Simulation summary

Calculations on an atomically thin sheet of ZrSnS4 (C2/c) (1 layer) with TM yield an electron effective mass of 0.55 mₑ.
Calculations on Cd2SnS4 (I-4) with hybrid DFT (HSE06) yield an electron effective mass of 0.23 mₑ.
With r2SCAN+rVV10, we obtain for Ba2La2CoTe2O12 (R-3) an electron effective mass of 3.46 mₑ.
With DFT (r2SCAN), we obtain for Rb5AgAs2 (R-3m) an electron effective mass of 0.21 mₑ.
Calculations on Sn2BO3Br (P321) with LAK yield an electron effective mass of 0.77 mₑ.
With HLE16, we obtain for PbMnBr4 (P2/m) (remark: doubtful) an electron effective mass of 5.02 mₑ.
Calculations on AsSeCl (C2/m) with DFT (r2SCAN) yield an electron effective mass of 0.61 mₑ.
Calculations on CdHg2SeTe2 (C2) with hybrid DFT (HSE06) yield an electron effective mass of 0.30 mₑ.
With WC, we obtain for Ag3InTiSe4 (P-43m) an electron effective mass of 0.97 mₑ.
With EV93, we obtain for Pb5CdS6 (C2/m) (remark: doubtful) an electron effective mass of 0.26 mₑ.
With hybrid DFT (HSE06), we obtain for Mg2Hg4Se5S (P1) an electron effective mass of 0.09 mₑ.
Calculations on an atomically thin sheet of SnGeO3 (R-3) (1 layer) with DFT (r2SCAN) yield an electron effective mass of 0.94 mₑ.
With rVV10, we obtain for YInSe3 (R3m) an electron effective mass of 0.18 mₑ.
Calculations on ZrSn2S5Se (Cm) with r2SCAN+D3(BJ) yield an electron effective mass of 0.86 mₑ.
With hybrid DFT (HSE06), we obtain for a sheet of CoCl3 (R-3) (1 layer) (remark: doubtful) an electron effective mass of 2.85 mₑ.
Calculations on ZnCdSn2Sb4 (I-4) with sX-LDA (remark: doubtful: the gap is so narrow that the bands may be inverted) yield an electron effective mass of 0.02 mₑ.
With hybrid DFT (HSE06), we obtain for Ge2CSn3Si2 (Cm) (remark: doubtful) an electron effective mass of 0.11 mₑ.
With DFT (r2SCAN), we obtain for Mg4SeSTe2 (I-4) an electron effective mass of 0.22 mₑ.
Calculations on KNa2VO4 (I-42m) with r2SCAN+rVV10 yield an electron effective mass of 2.34 mₑ.
With DFT-LDA, we obtain for HgAlGaSe2 (C2/m) (remark: doubtful) an electron effective mass of 0.23 mₑ.
With rMS-RPBEl, we obtain for Zr4S3OH4Br4 (R3m) an electron effective mass of 1.75 mₑ.
Calculations on Ga3Al2N2P3 (I-4m2) with HSE12s yield an electron effective mass of 0.20 mₑ.
Calculations on an atomically thin sheet of BaSbSe2F (P2_1/c) (1 layer) with EV93 yield an electron effective mass of 0.31 mₑ.
Calculations on Al2InSi3C3N3 (P31m) with hybrid DFT (HSE06) yield an electron effective mass of 0.36 mₑ.